[harmonic transition-state theory on RPBE//rev-vdW-DF2] reaction Ru(cymene)(chd)* → Ru(cyclo[C(C(CH3)2)CHCHC(CH3)CHCH])(chd)* + H* on Ru(0001) precovered with 0.6 cymene per nm², 1.59 nm² cell, chd: 1,3-cyclohexadiene, cymene: p-cymene (remark: may be too fast, as any rise to the separated fragments isn't counted; the reactant is unbound in this method, so this means little): log₁₀ of the forward rate constant k_f (s⁻¹) at 200 °C = 9.4, log₁₀ of the forward rate constant k_f (s⁻¹) at 300 °C = 10.0, log₁₀ of the forward rate constant k_f (s⁻¹) at 400 °C = 10.5
[harmonic transition-state theory on RPBE//rev-vdW-DF2] reaction Mo((CH3)3CN)2(N(CH3)2)2* → Mo((CH3)3CN)2(N(CH3)2)* + N(CH3)2* on Mo(110) precovered with 4.6 NH per nm², surface cell area 1.75 nm² (remark: may be too fast, as any rise to the separated fragments isn't counted; the reactant is unbound in this method, so this means little): log₁₀ of the forward rate constant k_f (s⁻¹) at 200 °C = 10.0, log₁₀ of the forward rate constant k_f (s⁻¹) at 300 °C = 10.6, log₁₀ of the forward rate constant k_f (s⁻¹) at 400 °C = 11.0